the reaction Al(CH3CH(CH2)CH3)(hfac)* → Al(hfac)* + CH3CH(CH2)CH3* on Al/Cu-terminated θ-CuAl2(101), hfac: hexafluoroacetylacetonate by optB88-vdW//rev-vdW-DF2 (remark: this method puts whole depositions too far uphill) → reaction energy relative to isolated adsorbed species, without coadsorbate interactions 0.66 eV
CuAu-ordered GaAlAs2, Ni-on-Al substitution (Ni_{Al}), atomically ordered alloy by DFT-r2SCAN → number of unpaired electrons (q = 0) 3, number of unpaired electrons (q = -1) 2, number of unpaired electrons (q = -2) 1, local magnetic moment on the Ni atom in charge state 0, within its PAW sphere 1.27 μ_B, local magnetic moment on the Ni atom in charge state -1, within its PAW sphere 1.16 μ_B, local magnetic moment on the Ni atom in charge state -2, within its PAW sphere 0.73 μ_B
Cr at the Rh Σ3 (112)[1-10] symmetric tilt GB (fcc), solute on the Rh site 1.4 Å away from the interface plane, boundary area of 0.71 nm² per solute atom by DFT-r2SCAN (remark: this method missed its lab check) → energy change on moving the solute from a substitutional site in bulk Rh to the segregation site 0.03 eV
bare Mo(110) surface, surface Mo atom (bonded to H and 10 Mo, and to C and Hf of the adsorbate; 0.2 Å above the adsorbate-free surface's top heavy atom) beside reacted Hf(MeCp)2Me(OMe) (rearranged), adsorbed at an areal density of 0.65/nm² by r2SCAN ΔSCF on r2SCAN+rVV10 geometries (remark: its lab check passed, but had no case like this; other products may be lower) → Mo 3d5/2 BE (vs. EF, one-point calibration to experiment) 227.74 eV, Mo 3d5/2 binding energy shift relative to the substrate peak -0.15 eV, initial-state term of ΔEB(Mo 3d5/2) relative to the substrate line -0.13 eV, final-state contribution to the Mo 3d5/2 core-level shift relative to the substrate peak -0.02 eV
monoclinic HfO2 (P21/c), Mg on Hf's site next to Zr on Hf's site, charge -1, spin 1/2, about C1 symmetry, nucleus: O with 2 Hf at 2.16 to 2.23 Å and 1 Mg at 2.17 Å, with the most spin by r2SCAN on HSE06 geometries (remark: this charge is never the stable one; in a test radical the isotropic part was over 25% off the all-electron value) → ¹⁷O Fermi contact term -89.4 MHz, ¹⁷O anisotropic hfi parameter (A∥ − a)/2 -115 MHz
(10-14) MnCl2, reaction MnH* + Cl* → Mn vacancy + MnHCl(g) at a top Mn atom (originally bonded to 5 Cl), 1.58 nm^2 surface supercell by rev-vdW-DF2//r2SCAN+rVV10 (remark: not checked against measurements) → desorption energy (E_des) of the etch product 2.14 eV
Ge(100)-2×1 covered by OH and H (one each per dimer), same-side OH arrangement along the dimer row, reaction O-H* + SiCl4 → O-SiCl3* + HCl (first ligand exchange), periodic surface cell, 1.28 nm² by transition-state theory on rev-vdW-DF2//r2SCAN+rVV10 (remark: r2SCAN+rVV10 missed its lab check on barriers) → log10 of the rate in s⁻¹ per unoccupied site for gas-phase reactant at 1 Torr crossing the barrier at 100 °C 1.1, log10 of the rate in s⁻¹ per unoccupied site for gas-phase reactant at 1 Torr crossing the barrier at 200 °C 1.1, log10 of the rate in s⁻¹ per unoccupied site for gas-phase reactant at 1 Torr crossing the barrier at 300 °C 1.1, log10 of the rate in s⁻¹ per unoccupied site for gas-phase reactant at 1 Torr crossing the barrier at 400 °C 1.1, log₁₀ of the first-order rate constant for reaction from the adsorbed state, in s⁻¹, at 100 °C 7.6, log₁₀ of the first-order rate constant for reaction from the adsorbed state, in s⁻¹, at 200 °C 8.8
C1 Hf1 (Fm-3m, no. 225), Ir diffusion by exchange with a vacancy, substitutional on the C site, paired with V_C by PBEsol on r2SCAN geometries (remark: not checked against measurements) → solute–vacancy binding enthalpy at 0 K (positive when the pair is bound) 0.40 eV
amorphous In-Ga-Zn-O (In:Ga:Zn = 2:1:2), O atom (neighbours Zn at 1.98 Å (which has 4 O), Zn at 2.02 Å (5 O), In at 2.11 Å (6 O), In at 2.22 Å (6 O); 3.86 Å from the defect) at interstitial H (charge -1; as H on metal; nearest metals In at 1.8 Å, Zn at 1.9 Å, Ga at 2.7 Å, Zn at 2.8 Å and In at 3.6 Å) by LAK ΔSCF on r2SCAN geometries (remark: not checked against measurements; a learned potential made the glass; usually not the lowest form at this charge; includes a lasting rearrangement of the glass; without the cell's charged background, about 0.2 eV higher per unit of positive charge) → O 1s core-level binding energy shift relative to the O average in the defect-free film -0.64 eV
reaction HfH(cyclo[CCHCHCHCH])Cp(NH)* → HfH(cyclo[CCHCHCHCH])(Cp)* + NH* on Hf/N-terminated HfN(100) by harmonic transition-state theory on r2SCAN+rVV10//rev-vdW-DF2 (remark: the same calculation in rev-vdW-DF2 missed its lab check on barriers) → log10(k1/s⁻¹), forward step, T = 200 °C -4.8, log10(k1/s⁻¹), forward step, T = 300 °C -1.8, log10(k1/s⁻¹), forward step, T = 400 °C 0.3, log10 kb (s⁻¹ per site, unit coverages) at 300 °C 12.1
zinc-blende SiGe (F-43m), Co on Si's site, an ordered alloy, charge 0, spin 1/2, about C3v symmetry, nucleus: Co with 4 Ge at 2.35 to 2.40 Å, part of the defect and with the most spin by PBEsol on HSE06 geometries (remark: transition-metal guests' couplings missed their lab check; another electronic state than HSE06's; may be spin-contaminated; the orbital term is left out, and may be large) → isotropic hyperfine coupling constant of ⁵⁹Co -38.8 MHz, b(⁵⁹Co) (defined by A∥ = a + 2b) 78.1 MHz
gaseous MnCl(CO)5, name: pentacarbonylchloromanganese by binary-encounter-Bethe (BEB) theory on G0W0 levels//ωB97X-D3(BJ) (remark: not checked against measurements) → total ionisation cross section σ_ion for 70 eV electrons 21.2 Å², total ionisation cross section σ_ion for 100 eV electrons 21.7 Å², total ionisation cross section σ_ion for 200 eV electrons 18.7 Å², total ionisation cross section σ_ion for 500 eV electrons 11.7 Å², total ionisation cross section σ_ion for 1000 eV electrons 7.31 Å²